First-principles data

With r2SCAN+D3(BJ)-ATM, we obtain for Ca substituting for Sr (next to 4 In and 3 Sn) in Sr2InSn (space group P21/m) (1 in 16) (remark: doubtful: it includes the strain energy of another functional's geometry) a substitutional energy of 0.12 eV. Calculations on Pd substituting for Co (11-fold site) in Co3Zn2Ge2 (space group R-3m) (1 in 12) with HSE06 yield a substitutional energy of -1.32 eV. With rVV10, we obtain for a phosphorus dopant on an oxygen site (site 2 of 3) in GeS$_2$O$_8$ (space group C2/m) (1 in 24) a substitutional energy of 4.35 eV. With LDA, we obtain for a bromine dopant on a sulfur site (site 4 of 7) in Hf$_3$TaS$_7$Se (space group P3m1) (1 in 28) (remark: doubtful: it includes the strain energy of another functional's geometry) a substitutional energy of -0.41 eV. With r2SCAN+D3(BJ)-ATM, we obtain for a tungsten dopant on a silicon site in ZnSiO$_3$ ilmenite (1 in 8) a substitutional energy of 4.91 eV. Calculations on a bismuth dopant on a tin site (site 2 of 3) in Sn$_3$Ge$_4$Se$_2$Te$_5$ (space group Cm) (1 in 9) with optB88-vdW (remark: doubtful: it includes the strain energy of another functional's geometry) yield a substitutional energy of 0.75 eV. With PBEsol, we obtain for an yttrium dopant on a titanium site in gamma-TiAl (1 in 16) a substitutional energy of 0.91 eV. With r2SCAN, we obtain for a niobium dopant on a palladium site (next to 9 Pd and 5 Ti) in Ti$_3$Pd$_5$ (space group P4/mmm) (1 in 20) a substitutional energy of 2.06 eV. With r2SCAN+rVV10, we obtain for a cadmium dopant on a tin site (6-fold site) in Sn$_3$O$_4$ (space group P2$_1$/c) (1 in 12) a substitutional energy of 3.66 eV. Calculations on Re substituting for Mo in TaMoIr2Co4 (space group Amm2) (1 in 4) with MACE-MPA-0 (machine-learned potential) yield a substitutional energy of 0.28 eV. With r2SCAN, we obtain for a cadmium dopant on a magnesium site in MgGd$_3$O (space group R$\bar{3}$m) (1 in 6) a substitutional energy of -0.63 eV. Calculations on a tungsten dopant on a copper site in chalcostibite CuSbS$_2$ (1 in 8) with r2SCAN yield a substitutional energy of 2.52 eV.